* CuRh₂V in No. 225: r2SCAN interband ε2 (0.5 eV) 76, interband ε2 (0.75 eV) 64, interband ε2 (1 eV) 57, interband ε2 (1.25 eV) 52, interband ε2 (1.5 eV) 38, interband ε2 (2 eV) 50
* RhCo₂Ta in No. 123: r2SCAN interband ε2 (0.5 eV) 25, interband ε2 (0.75 eV) 18, interband ε2 (1 eV) 14, interband ε2 (1.25 eV) 20, interband ε2 (1.5 eV) 29, interband ε2 (2 eV) 45
* LaCoRuO6 in P312: r2SCAN+U interband ε2 (3 eV) 4.8, interband ε2 (5 eV) 6.0
* W2Cr3Fe in R-3m: r2SCAN interband ε2 (0.5 eV) 79, interband ε2 (0.75 eV) 60, interband ε2 (1 eV) 47, interband ε2 (1.25 eV) 41, interband ε2 (1.5 eV) 40, interband ε2 (2 eV) 37
* RuCo₃Hf₂ in No. 166: r2SCAN interband ε2 (0.5 eV) 63, interband ε2 (0.75 eV) 54, interband ε2 (1 eV) 53, interband ε2 (1.25 eV) 43, interband ε2 (1.5 eV) 33, interband ε2 (2 eV) 31
* SnInIrCa in No. 12: r2SCAN interband ε2 (0.5 eV) 39, interband ε2 (0.75 eV) 35, interband ε2 (1 eV) 21, interband ε2 (1.25 eV) 17, interband ε2 (1.5 eV) 21, interband ε2 (2 eV) 13
* MnV₃Zr₂ in No. 166: r2SCAN interband ε2 (0.5 eV) 88, interband ε2 (0.75 eV) 47, interband ε2 (1 eV) 33, interband ε2 (1.25 eV) 38, interband ε2 (1.5 eV) 41, interband ε2 (2 eV) 28
* Rh₃ScY₂ in No. 123: r2SCAN interband ε2 (3 eV) 7.9, interband ε2 (5 eV) 10
* Mg₄CuO₅ in No. 139: r2SCAN+U interband ε2 (3 eV) 0.36, interband ε2 (5 eV) 0.75
* Zn3InSb3 in R-3: r2SCAN+rVV10 interband ε2 (3 eV) 21, interband ε2 (5 eV) 7.1
* Bi₃Ni₄La₄Sb₅ in No. 115: r2SCAN+rVV10 interband ε2 (3 eV) 9.8, interband ε2 (5 eV) 9.8
* ZnY₆Se₃S₂ in No. 12: r2SCAN interband ε2 (0.5 eV) 25, interband ε2 (0.75 eV) 21, interband ε2 (1 eV) 22, interband ε2 (1.25 eV) 18, interband ε2 (1.5 eV) 13, interband ε2 (2 eV) 7.8